Compound & Symmetry & System & Functional & Remark & Mean electron effective mass [m_e] \\
\hline
ordered Na$_{0.8}$Li$_{0.2}$H & I4/mmm & - & PBEsol & - & 0.55 \\
MgHfO$_3$ & I4/mcm & - & LDA & - & 0.33 \\
low-temperature Li$_3$AsO$_4$ & - & - & SCAN & - & 0.60 \\
ordered Cs$_{0.5}$Na$_{0.5}$F & R$\bar{3}$m & - & r²SCAN & - & 0.45 \\
BiYO$_2$Te & I4mm & - & r²SCAN & - & 0.22 \\
ordered Ga$_{0.5}$Al$_{0.5}$N & P3m1 & (0001) in-plane biaxial strain of -2% & PBEsol & - & 0.25 \\
Sr$_3$WO$_6$ & R$\bar{3}$ & with the lattice vectors of Ca$_3$WO$_6$ & rSCAN & - & 1.30 \\
ordered Sn$_{0.25}$Si$_{0.75}$C & P$\bar{4}$3m & (111) in-plane biaxial strain of +0.5% & PBE & - & 0.56 \\
LaLuAl$_2$O$_6$ & I$\bar{4}$2m & (100) in-plane biaxial strain of -1.2% & PBEsol & - & 0.70 \\
CsSrF$_3$ & Pm$\bar{3}$m & - & PBEsol & - & 0.46 \\
Zn$_6$S$_5$Se & P3m1 & - & PW91 & - & 0.16 \\
SnGe4STe4 & R3m & - & rev-vdW-DF2 & - & 0.28 \\
ordered Sn$_{0.5}$Si$_{0.5}$O$_2$ & C2 & pressure: 3 GPa & PBE & - & 0.59 \\
BeZnS$_2$ & P3m1 & - & PBEsol & doubtful & 0.24 \\
Mg3Zn2Cd3Te8 & Pm & - & PBE & - & 0.10 \\
H$_4$MnO$_2$Br$_2$ & C2/m & +3% uniaxial deformation along [010] & r2SCAN+rVV10 & not the ground state; doubtful & 1.92 \\